Relaxed structures from a DFT study of these cases:
- an S vacancy with added Cl near the interface of amorphous HfO2 on monolayer WS2
- an S vacancy near the interface of amorphous HfO2 on monolayer WS2

They can include metastable forms and reference structures, such as a clean host or a free molecule. Learned potentials proposed many of the starting structures, and made any amorphous part.

A periodic cell (ClH8Hf46O96S31W16, charge -3), relaxed in HSE06+D3(BJ):
198
Lattice="12.6808 0 0 0 10.9819 0 0 0 19.6542" pbc="T T T"
S 6.85 1.546 1.303
S 3.621 1.587 1.407
S 10.075 1.594 1.428
S 5.243 4.321 1.415
S 9.997 7.031 1.444
S 6.828 7.06 1.438
S 8.452 9.805 1.395
S 11.61 9.823 1.444
S 0.492 1.579 1.48
S 2.031 4.346 1.461
S 8.386 4.265 1.478
S 11.577 4.316 1.468
S 0.483 7.077 1.46
S 3.649 7.099 1.467
S 2.083 9.838 1.462
S 5.239 9.89 1.466
W 8.435 0.693 2.846
W 5.259 0.841 2.931
W 6.693 3.27 2.944
W 6.843 8.923 2.949
W 2.083 0.683 3.018
W 11.589 0.656 3.018
W 0.478 3.414 3.03
W 3.637 3.423 2.968
W 10.003 3.369 3.014
W 5.243 6.149 2.986
W 8.394 6.13 2.989
W 11.579 6.15 3.011
W 2.075 6.168 3.011
W 0.501 8.907 3.001
W 3.669 8.931 3.002
W 10.013 8.886 2.963
S 8.394 9.889 4.444
S 8.308 4.222 4.504
S 5.231 4.271 4.532
S 6.824 7.093 4.517
S 9.965 7.063 4.537
S 11.581 9.787 4.528
S 5.298 9.948 4.488
S 9.892 1.534 4.556
S 0.483 1.577 4.57
S 3.712 1.635 4.552
S 2.086 4.334 4.558
S 11.561 4.326 4.57
S 0.495 7.076 4.556
S 3.685 7.086 4.55
S 2.091 9.828 4.561
Cl 6.524 1.785 6.362
H 8.121 10.178 6.671
H 10.71 7.399 6.766
O 1.729 1.973 7.287
O 11.358 2.514 7.335
H 8.433 3.278 7.257
O 11.242 10.645 7.325
H 5.531 5.405 7.407
O 11.465 7.479 7.361
O 8.545 10.607 7.416
Hf 9.998 1.158 7.535
O 0.827 4.723 7.647
O 5.962 6.252 7.586
O 2.863 6.603 7.679
O 4.492 3.887 7.853
O 3.539 9.743 7.876
O 1.145 9.702 8.037
O 8.619 2.82 8.087
Hf 2.795 4.729 8.329
Hf 2.294 0.456 8.379
O 4.3 1.034 8.439
Hf 0.292 2.814 8.364
O 10.277 5.028 8.402
Hf 11.877 9.236 8.443
O 6.792 8.937 8.518
Hf 5.716 2.519 8.574
Hf 12.043 5.799 8.608
Hf 2.49 8.186 8.694
Hf 5.202 10.168 8.9
O 0.543 7.469 9.151
O 6.73 0.586 9.312
Hf 6.444 7.017 9.27
O 0.304 1.091 9.366
Hf 8.354 10 9.425
O 9.73 0.645 9.464
O 6.755 4.224 9.54
O 8.318 6.35 9.496
O 9.955 8.755 9.457
O 2.213 3.183 9.64
Hf 8.877 4.329 9.618
O 4.54 8.031 9.621
O 12.505 4.222 9.933
O 2.905 5.53 10.222
O 2.385 0.11 10.398
O 12.358 9.667 10.409
O 11.449 6.5 10.511
O 5.205 2.453 10.581
O 10.372 3.129 10.633
O 2.316 8.244 10.828
O 5.013 10.491 10.838
O 7.688 8.472 10.888
Hf 9.459 7.279 10.973
O 7.813 2.576 11.118
O 5.731 6.116 11.056
Hf 0.417 0.472 11.243
Hf 0.119 7.911 11.233
Hf 9.55 1.498 11.344
Hf 3.88 6.909 11.336
Hf 6.347 1 11.44
O 9.522 5.283 11.432
O 8.136 10.855 11.356
Hf 2.198 3.947 11.495
Hf 6.107 4.056 11.54
Hf 11.448 4.619 11.665
Hf 3.273 10.117 11.915
O 0.757 5.356 12.03
O 1.046 2.251 12.15
O 11.29 0.715 12.248
O 10.877 8.207 12.176
O 4.14 4.193 12.312
O 4.485 8.528 12.528
O 1.302 10.171 12.545
Hf 7.518 9.241 12.794
O 8.528 7.339 13.027
O 3.774 0.534 13.137
O 6.104 2.356 13.098
O 7.429 4.613 13.065
O 0.772 7.823 13.088
O 3.014 6.483 13.172
O 6.377 10.806 13.212
O 9.07 1.632 13.344
O 11.566 3.544 13.416
O 9.205 9.771 13.569
O 2.045 3.971 13.733
O 11.454 6.116 13.72
Hf 1.045 6.018 14.035
Hf 10.301 7.893 14.102
Hf 10.435 0.307 14.174
Hf 0.575 2.551 14.184
O 5.284 5.908 14.21
Hf 7.784 2.952 14.317
Hf 7.315 6.224 14.419
Hf 4.28 7.686 14.373
O 6.444 8.256 14.423
Hf 0.861 9.39 14.44
Hf 5.17 0.838 14.492
Hf 3.906 4.422 14.466
O 11.507 9.528 14.581
O 0.949 0.485 14.71
O 2.819 9.046 14.884
O 4.046 2.456 15.158
Hf 10.824 4.736 15.216
O 9.261 6.131 15.173
O 11.692 1.714 15.379
O 0.203 4.513 15.368
O 0.609 7.481 15.431
O 9.445 3.23 15.481
O 7.07 4.481 15.533
O 2.707 5.795 15.497
O 6.787 1.738 15.602
O 4.971 10.249 15.732
O 9.45 0.481 15.845
O 9.201 8.652 15.916
O 1.507 2.54 16.142
O 4.503 7.745 16.378
O 11.243 6.476 16.494
O 7.113 6.873 16.494
O 4.545 4.468 16.605
Hf 6.344 8.83 16.642
O 0.903 9.622 16.686
Hf 0.537 0.672 16.753
Hf 3.175 9.465 16.893
Hf 10.472 2.037 17.069
Hf 3.482 2.421 17.118
O 11.087 4.024 17.186
Hf 9.431 7.067 17.161
O 7.339 10.471 17.175
O 2.598 0.482 17.317
Hf 0.48 3.936 17.337
Hf 0.087 7.676 17.302
O 11.326 0.08 17.437
Hf 6.466 5.02 17.356
Hf 9.509 10.14 17.4
Hf 3.067 5.947 17.476
Hf 6.976 1.49 17.596
O 2.319 7.865 17.816
O 5.031 1.567 17.936
O 0.895 5.875 17.881
O 12.482 2.163 18.032
O 10.86 8.421 17.964
O 7.109 3.385 18.123
O 2.506 3.961 18.051
O 9 1.205 18.206
O 4.925 9.269 18.18
O 8.404 5.624 18.255
O 8.199 8.462 18.266
O 4.926 6.027 18.514
H 8.726 4.935 18.845
H 5.115 9.88 18.902
H 5.076 6.684 19.199
H 8.068 8.376 19.214

A periodic cell (ClH8Hf46O96S31W16, charge -3), relaxed in HSE06+D3(BJ):
198
Lattice="12.6808 0 0 0 10.9819 0 0 0 19.6542" pbc="T T T"
S 6.629 1.194 1.336
S 3.411 1.187 1.401
S 5.089 3.916 1.439
S 5.011 9.368 1.422
S 0.259 1.199 1.511
S 9.828 1.21 1.518
S 1.864 3.934 1.487
S 8.254 3.97 1.472
S 11.412 3.975 1.494
S 0.28 6.711 1.502
S 3.436 6.675 1.474
S 6.655 6.692 1.478
S 9.801 6.731 1.517
S 1.845 9.437 1.481
S 11.366 9.471 1.533
S 8.203 9.53 1.553
W 5.053 0.251 2.848
W 1.873 0.29 3.02
W 8.159 0.512 3.023
W 6.74 2.934 2.954
W 3.489 2.992 2.979
W 9.837 3.061 3.047
W 1.881 5.766 3.031
W 5.063 5.753 2.993
W 8.219 5.781 3.048
W 3.45 8.515 3.012
W 6.568 8.526 3.008
W 11.381 0.303 3.095
W 0.3 3.035 3.056
W 11.389 5.8 3.057
W 0.283 8.533 3.055
W 9.789 8.556 3.067
S 3.568 1.163 4.501
S 5.127 3.854 4.497
S 5.044 9.517 4.535
S 8.119 9.568 4.524
S 0.318 1.208 4.609
S 1.94 3.925 4.567
S 8.203 3.892 4.588
S 11.41 3.981 4.602
S 0.316 6.692 4.596
S 3.491 6.671 4.556
S 6.606 6.697 4.56
S 9.78 6.713 4.612
S 1.89 9.445 4.581
S 11.378 9.438 4.613
S 9.735 1.27 4.651
Cl 6.24 1.171 6.492
H 8.198 10.157 6.69
H 10.691 7.475 6.881
O 1.683 2.015 7.232
H 8.505 3.453 7.152
O 11.316 10.743 7.348
O 11.338 2.608 7.375
H 5.605 5.591 7.413
O 11.496 7.557 7.402
O 8.631 10.614 7.418
Hf 10.026 1.211 7.524
O 0.861 4.786 7.632
O 6.099 6.402 7.59
O 2.883 6.686 7.611
O 4.604 4.047 7.778
O 3.637 9.847 7.949
O 8.452 2.931 7.965
O 1.233 9.767 8.046
Hf 2.858 4.816 8.261
Hf 2.334 0.556 8.374
Hf 0.319 2.88 8.354
O 10.37 5.056 8.406
O 4.266 1.302 8.477
O 6.814 9.096 8.547
Hf 11.979 9.328 8.461
Hf 5.841 2.72 8.578
Hf 12.118 5.884 8.601
Hf 5.367 10.564 8.588
Hf 2.607 8.229 8.727
O 0.629 7.53 9.148
O 6.848 0.87 9.315
Hf 6.483 7.181 9.299
O 0.34 1.172 9.375
Hf 8.426 10.08 9.443
O 9.756 0.758 9.453
O 6.797 4.369 9.544
O 8.391 6.441 9.48
O 10.018 8.864 9.472
O 2.284 3.251 9.556
Hf 8.917 4.431 9.603
O 4.525 7.84 9.629
O 12.672 4.307 10.008
O 2.882 5.631 10.145
O 2.414 0.204 10.365
O 12.45 9.718 10.429
O 5.245 2.624 10.539
O 11.48 6.574 10.477
O 10.442 3.234 10.596
O 5.101 10.575 10.606
O 2.388 8.299 10.87
O 7.757 8.568 10.874
Hf 9.511 7.366 10.968
O 7.871 2.723 11.111
O 5.881 6.239 11.125
Hf 0.204 7.931 11.233
Hf 0.484 0.538 11.254
Hf 9.584 1.619 11.327
O 8.162 10.975 11.334
Hf 6.333 1.109 11.386
Hf 2.111 4.075 11.379
O 9.558 5.363 11.429
Hf 3.96 6.846 11.383
Hf 6.162 4.194 11.546
Hf 11.481 4.721 11.661
Hf 3.395 10.163 11.765
O 0.784 5.583 12.01
O 1.065 2.362 12.116
O 11.331 0.812 12.22
O 4.14 4.513 12.204
O 10.944 8.279 12.157
O 4.612 8.596 12.452
O 1.461 10.302 12.546
Hf 7.58 9.368 12.769
O 3.954 0.643 12.928
O 8.591 7.454 13.019
O 6.131 2.511 13.055
O 7.484 4.747 13.073
O 0.802 7.962 13.101
O 6.455 10.941 13.171
O 9.128 1.762 13.327
O 3.068 6.651 13.304
O 11.615 3.663 13.398
O 9.272 9.892 13.537
O 2.074 4.112 13.647
O 11.501 6.232 13.738
Hf 10.498 0.431 14.147
Hf 1.083 6.152 14.05
Hf 10.367 8.018 14.082
Hf 0.635 2.683 14.159
O 5.334 6.077 14.239
Hf 7.84 3.081 14.283
Hf 4.399 7.912 14.349
Hf 5.202 0.976 14.415
Hf 3.916 4.614 14.441
Hf 7.38 6.351 14.423
O 6.547 8.399 14.429
Hf 0.93 9.528 14.412
O 11.574 9.664 14.55
O 1.023 0.623 14.684
O 2.869 9.162 14.874
O 4.073 2.596 15.08
Hf 10.868 4.858 15.228
O 9.32 6.266 15.182
O 11.756 1.833 15.356
O 0.241 4.615 15.352
O 0.654 7.608 15.437
O 6.829 1.855 15.538
O 9.493 3.349 15.473
O 7.14 4.606 15.529
O 2.665 5.794 15.572
O 5.034 10.326 15.59
O 9.508 0.606 15.82
O 9.296 8.777 15.901
O 1.582 2.673 16.115
O 4.558 7.878 16.394
O 11.303 6.566 16.533
O 7.173 7.018 16.512
O 4.605 4.575 16.579
Hf 6.386 8.974 16.615
Hf 0.609 0.798 16.729
O 0.96 9.748 16.676
Hf 3.201 9.57 16.872
Hf 10.541 2.151 17.048
Hf 3.554 2.552 17.063
O 7.402 10.594 17.144
O 11.151 4.125 17.187
Hf 9.494 7.197 17.168
O 2.665 0.608 17.265
Hf 0.552 4.053 17.322
Hf 6.523 5.14 17.346
Hf 0.149 7.788 17.307
O 11.391 0.206 17.422
Hf 9.585 10.258 17.364
Hf 7.053 1.618 17.52
Hf 3.113 6.039 17.509
O 2.37 7.976 17.819
O 5.098 1.619 17.857
O 0.954 5.979 17.911
O 12.569 2.277 18.018
O 10.943 8.548 17.954
O 7.118 3.493 18.131
O 2.575 4.052 18.063
O 4.955 9.619 18.105
O 9.055 1.349 18.176
O 8.482 5.705 18.225
O 8.312 8.611 18.284
H 5.108 10.509 18.448
O 4.989 6.104 18.519
H 8.833 4.976 18.741
H 8.208 8.65 19.245
H 5.166 6.6 19.323

A periodic cell (ClH8Hf46O96S31W16, net moment 1 μB), relaxed in HSE06+D3(BJ):
198
Lattice="12.6808 0 0 0 10.9819 0 0 0 19.6542" pbc="T T T"
S 1.39 1.381 1.544
S 7.737 1.403 1.452
S 10.906 1.397 1.515
S 6.081 4.13 1.535
S 9.301 4.119 1.51
S 12.488 4.124 1.52
S 1.382 6.883 1.522
S 7.694 6.859 1.497
S 10.89 6.861 1.486
S 6.119 9.583 1.489
S 9.307 9.633 1.505
S 12.491 9.634 1.492
S 2.958 9.663 1.542
S 4.525 1.397 1.59
S 2.965 4.131 1.568
S 4.515 6.898 1.559
W 6.191 0.439 2.97
W 9.295 0.487 3.034
W 7.696 3.215 3.047
W 9.29 5.96 3.039
W 7.705 8.692 3.037
W 10.902 8.7 3.025
W 2.931 0.48 3.129
W 12.466 0.464 3.072
W 1.37 3.215 3.104
W 4.529 3.238 3.129
W 10.888 3.224 3.068
W 2.947 5.974 3.1
W 6.12 5.968 3.077
W 12.47 5.963 3.058
W 1.373 8.713 3.068
W 4.537 8.73 3.091
S 9.304 9.606 4.547
S 1.316 1.38 4.646
S 7.689 1.381 4.584
S 10.852 1.382 4.607
S 6.149 4.148 4.631
S 9.283 4.136 4.599
S 12.456 4.151 4.627
S 1.354 6.888 4.628
S 4.548 6.895 4.638
S 7.72 6.885 4.604
S 10.865 6.878 4.578
S 2.942 9.611 4.647
S 12.461 9.603 4.595
S 6.146 9.652 4.604
S 2.939 4.166 4.663
Cl 4.374 1.489 4.857
H 9.013 10.108 6.684
H 11.247 7.44 6.959
H 8.98 3.41 7.157
O 2.443 2.038 7.258
O 11.85 10.658 7.275
O 12.017 2.574 7.354
O 12.11 7.522 7.372
O 9.11 10.781 7.361
H 6.262 5.438 7.454
Hf 10.683 1.196 7.56
O 1.557 4.768 7.638
O 6.694 6.298 7.566
O 3.595 6.621 7.662
O 5.287 3.886 7.813
O 4.263 9.803 7.846
O 8.909 2.818 7.919
O 1.865 9.784 7.979
Hf 3.048 0.525 8.35
O 5.129 1.099 8.27
Hf 3.556 4.733 8.308
Hf 0.998 2.863 8.363
O 10.969 5.011 8.355
Hf 12.611 9.294 8.423
O 7.521 8.983 8.505
Hf 0.064 5.83 8.586
Hf 6.548 2.6 8.681
Hf 3.211 8.228 8.65
Hf 5.936 10.22 8.862
O 1.251 7.527 9.08
O 7.456 0.68 9.266
O 1.011 1.123 9.325
Hf 7.164 7.051 9.275
O 10.665 8.843 9.423
Hf 9.061 10.057 9.421
O 10.423 0.722 9.455
O 9.065 6.431 9.454
O 2.926 3.214 9.611
O 7.45 4.384 9.583
Hf 9.577 4.408 9.624
O 5.258 8.083 9.586
O 0.521 4.264 9.906
O 3.681 5.541 10.195
O 3.13 0.185 10.349
O 0.407 9.712 10.376
O 5.916 2.542 10.546
O 12.164 6.55 10.47
O 11.068 3.195 10.607
O 3.024 8.289 10.772
O 5.751 10.568 10.795
O 8.417 8.54 10.872
O 8.516 2.643 11.047
Hf 10.182 7.351 10.957
O 6.456 6.217 11.098
Hf 1.138 0.529 11.216
Hf 0.846 7.95 11.197
Hf 10.269 1.569 11.343
Hf 4.585 6.979 11.314
O 8.839 10.926 11.33
Hf 7.067 1.066 11.449
O 10.227 5.345 11.393
Hf 2.932 3.989 11.485
Hf 6.821 4.158 11.582
Hf 12.167 4.675 11.654
Hf 4.009 10.196 11.885
O 1.489 5.405 11.989
O 1.773 2.301 12.123
O 11.607 8.262 12.145
O 12.01 0.771 12.218
O 4.869 4.239 12.319
O 5.191 8.6 12.509
O 2.044 10.237 12.508
Hf 8.243 9.3 12.784
O 9.256 7.401 13.012
O 1.496 7.879 13.049
O 4.528 0.639 13.065
O 6.841 2.432 13.068
O 8.168 4.684 13.063
O 3.744 6.54 13.159
O 7.109 10.873 13.197
O 9.786 1.702 13.322
O 12.289 3.589 13.389
O 9.934 9.835 13.544
O 2.771 4.026 13.709
O 12.174 6.159 13.677
Hf 1.772 6.072 14.005
Hf 11.036 7.952 14.075
Hf 11.162 0.368 14.157
Hf 1.309 2.603 14.165
O 6.01 5.964 14.221
Hf 8.523 3.028 14.309
Hf 8.043 6.295 14.423
Hf 5.008 7.749 14.355
O 7.168 8.321 14.412
Hf 1.589 9.449 14.403
Hf 5.888 0.905 14.466
Hf 4.627 4.479 14.47
O 12.236 9.594 14.554
O 1.69 0.542 14.69
O 3.543 9.101 14.856
O 4.779 2.513 15.165
Hf 11.555 4.792 15.195
O 9.989 6.191 15.158
O 0.93 4.562 15.343
O 12.429 1.766 15.367
O 1.339 7.537 15.394
O 10.176 3.285 15.476
O 7.806 4.546 15.539
O 3.426 5.84 15.493
O 7.51 1.803 15.565
O 5.695 10.309 15.681
O 10.174 0.547 15.833
O 9.941 8.717 15.901
O 2.252 2.594 16.13
O 5.227 7.815 16.384
O 11.976 6.532 16.46
O 7.835 6.952 16.502
O 5.274 4.521 16.622
Hf 7.052 8.913 16.605
Hf 1.272 0.725 16.735
O 1.634 9.673 16.66
Hf 3.877 9.51 16.865
Hf 11.213 2.092 17.055
Hf 4.221 2.46 17.123
Hf 10.167 7.124 17.136
O 11.821 4.08 17.178
O 8.066 10.531 17.184
O 3.328 0.536 17.32
Hf 1.215 3.985 17.313
Hf 0.819 7.725 17.266
O 12.058 0.135 17.432
Hf 7.19 5.085 17.353
Hf 10.249 10.19 17.372
Hf 7.735 1.566 17.534
Hf 3.79 5.989 17.466
O 3.049 7.915 17.825
O 5.789 1.576 17.949
O 1.625 5.922 17.872
O 0.542 2.215 18.032
O 11.608 8.464 17.956
O 3.237 4 18.067
O 9.732 1.285 18.209
O 7.807 3.449 18.163
O 9.157 5.669 18.249
O 5.628 9.472 18.154
O 8.969 8.525 18.281
O 5.653 6.091 18.542
H 5.808 10.354 18.504
H 9.526 4.883 18.657
H 5.811 6.865 19.086
H 8.86 8.401 19.224

A periodic cell (H8Hf46O96S32W16), relaxed in r2SCAN+rVV10:
198
Lattice="12.6808 0 0 0 10.9819 0 0 0 19.6542" pbc="T T T"
S 0.603 1.379 1.534
S 3.751 1.384 1.539
S 6.919 1.379 1.505
S 10.118 1.384 1.53
S 5.333 4.122 1.519
S 8.53 4.108 1.511
S 11.709 4.112 1.521
S 0.61 6.865 1.518
S 6.922 6.868 1.498
S 10.116 6.854 1.483
S 2.193 9.628 1.528
S 5.338 9.626 1.541
S 8.527 9.636 1.512
S 11.716 9.623 1.49
S 2.177 4.12 1.558
S 3.743 6.884 1.552
W 10.127 8.691 3.038
W 2.175 0.466 3.109
W 5.345 0.469 3.096
W 8.511 0.474 3.071
W 11.697 0.452 3.085
W 0.595 3.202 3.114
W 3.767 3.209 3.108
W 6.932 3.212 3.068
W 10.114 3.216 3.09
W 2.179 5.955 3.109
W 5.349 5.957 3.081
W 8.517 5.954 3.05
W 11.698 5.952 3.071
W 0.603 8.697 3.073
W 3.765 8.707 3.107
W 6.931 8.696 3.067
S 6.932 1.39 4.645
S 10.088 1.372 4.643
S 5.365 4.133 4.648
S 8.515 4.137 4.634
S 6.945 6.872 4.628
S 10.093 6.867 4.603
S 8.536 9.591 4.588
S 11.696 9.589 4.618
S 0.573 1.361 4.663
S 3.765 1.378 4.674
S 2.188 4.125 4.682
S 11.688 4.142 4.657
S 0.59 6.873 4.654
S 3.778 6.87 4.664
S 2.172 9.608 4.664
S 5.366 9.615 4.663
H 8.235 10.105 6.706
H 10.449 7.441 7.023
O 1.703 2.046 7.243
H 8.228 3.415 7.176
O 11.269 2.581 7.35
O 11.103 10.661 7.284
H 5.504 5.434 7.44
O 11.337 7.518 7.394
O 8.354 10.792 7.372
Hf 9.932 1.2 7.569
O 0.803 4.77 7.627
O 5.917 6.307 7.563
O 2.851 6.628 7.639
O 4.538 3.882 7.798
O 3.52 9.796 7.837
O 8.152 2.817 7.94
O 1.118 9.781 7.985
Hf 2.311 0.527 8.338
O 4.38 1.098 8.278
Hf 2.806 4.735 8.282
Hf 0.252 2.86 8.358
O 10.224 4.987 8.365
Hf 11.864 9.292 8.431
O 6.775 8.974 8.497
Hf 11.996 5.825 8.588
Hf 5.799 2.598 8.676
Hf 2.468 8.222 8.657
Hf 5.189 10.209 8.867
O 0.51 7.514 9.081
O 6.709 0.682 9.269
O 0.249 1.118 9.315
Hf 6.411 7.039 9.279
O 8.324 6.436 9.443
O 9.912 8.85 9.433
Hf 8.306 10.06 9.429
O 9.679 0.723 9.466
O 2.194 3.203 9.594
O 6.679 4.417 9.577
Hf 8.814 4.404 9.633
O 4.506 8.086 9.595
O 12.492 4.264 9.927
O 2.911 5.564 10.166
O 2.378 0.188 10.341
O 12.337 9.704 10.383
O 5.156 2.548 10.54
O 11.395 6.55 10.466
O 10.333 3.196 10.6
O 2.27 8.294 10.791
O 5 10.575 10.801
O 7.649 8.542 10.872
O 7.767 2.663 11.029
Hf 9.42 7.356 10.965
O 5.713 6.233 11.119
Hf 0.377 0.53 11.212
Hf 0.093 7.934 11.202
Hf 9.52 1.575 11.346
Hf 3.829 6.969 11.328
O 8.085 10.934 11.338
Hf 6.312 1.075 11.448
O 9.462 5.342 11.405
Hf 2.144 4.007 11.452
Hf 6.054 4.172 11.576
Hf 11.407 4.68 11.658
Hf 3.247 10.189 11.878
O 0.727 5.453 11.982
O 1.001 2.314 12.109
O 11.255 0.768 12.227
O 10.849 8.269 12.154
O 4.09 4.278 12.291
O 4.456 8.607 12.508
O 1.286 10.252 12.515
Hf 7.473 9.304 12.786
O 8.494 7.401 13.014
O 3.753 0.634 13.073
O 6.068 2.45 13.06
O 7.409 4.691 13.055
O 0.725 7.897 13.062
O 2.974 6.567 13.172
O 6.35 10.888 13.207
O 9.02 1.707 13.326
O 11.52 3.589 13.391
O 9.168 9.84 13.549
O 2.001 4.038 13.697
O 11.409 6.161 13.67
Hf 1.01 6.085 14.014
Hf 10.276 7.95 14.088
Hf 10.395 0.372 14.169
Hf 0.548 2.608 14.163
O 5.242 5.968 14.216
Hf 7.752 3.033 14.306
Hf 7.275 6.298 14.416
Hf 4.252 7.767 14.361
O 6.41 8.331 14.421
Hf 0.828 9.464 14.409
Hf 5.114 0.903 14.473
Hf 3.859 4.483 14.462
O 11.469 9.596 14.585
O 0.935 0.558 14.693
O 2.783 9.115 14.863
O 4.009 2.522 15.155
Hf 10.785 4.792 15.193
O 9.215 6.181 15.157
O 0.162 4.577 15.345
O 11.663 1.776 15.375
O 0.601 7.545 15.406
O 9.404 3.285 15.488
O 7.032 4.543 15.536
O 2.658 5.832 15.502
O 6.742 1.805 15.561
O 4.934 10.312 15.695
O 9.399 0.554 15.842
O 9.134 8.726 15.906
O 1.491 2.613 16.133
O 11.207 6.578 16.418
O 4.471 7.81 16.391
O 7.075 6.942 16.5
O 4.513 4.518 16.627
Hf 6.311 8.906 16.616
Hf 0.506 0.739 16.742
O 0.868 9.688 16.671
Hf 3.124 9.527 16.874
Hf 10.442 2.11 17.066
Hf 3.459 2.483 17.121
Hf 9.389 7.125 17.131
O 11.049 4.112 17.185
O 7.299 10.543 17.197
O 2.568 0.55 17.324
Hf 0.451 4.005 17.316
Hf 0.05 7.748 17.269
O 11.292 0.141 17.437
Hf 6.423 5.086 17.354
Hf 9.478 10.197 17.386
Hf 6.969 1.574 17.53
Hf 3.031 6.008 17.47
O 2.293 7.931 17.832
O 5.024 1.591 17.946
O 0.848 5.944 17.873
O 12.451 2.235 18.039
O 10.82 8.476 17.962
O 2.474 4.019 18.079
O 8.968 1.296 18.225
O 7.052 3.455 18.174
O 4.88 9.446 18.171
O 8.394 5.674 18.257
O 8.164 8.517 18.278
O 4.899 6.115 18.541
H 5.075 10.313 18.559
H 8.77 4.882 18.66
H 5.06 6.933 19.028
H 8.04 8.339 19.216
